HSE06 ΔSCF on r²SCAN+rVV10 geometries gives a Ga atom (in CH3Ga; bonded to C, and to 4 O of the surface) of the adsorbed product of the step O-H* + O-GaMe2* → (O)2GaMe* + CH4 (earlier: GaMe3 binds at O-H and loses Me as CH4) on hydroxylated rutile SnO2(110), with 4.7 terminal OH and 4.7 bridging OH per nm² (coverage 0.78 per nm²) (remark: not checked against measurements; the product may have lower forms) a Ga 2p3/2 core-level shift (CLS) from gallium coordinated to 3 C in an isolated GaMe3 molecule of 0.10 eV.

HISS predicts that oxygen-vacancy–sulfur complex near the interface of an amorphous HfO2 film on amorphous InGaZnO4 (a-HfO2 side of interface 1, d = 5.7 Å) (remark: one site in one model; a metastable level in HSE06; the passivant doesn't stay bonded at the defect; the defect moves or rebonds away from this site; includes a wider rearrangement of the stack; its depth differs with its charge; the same calculation in HSE06 missed its lab check) has a (+3/+2) charge transition level above the VBM of amorphous InGaZnO4 of 2.09 eV.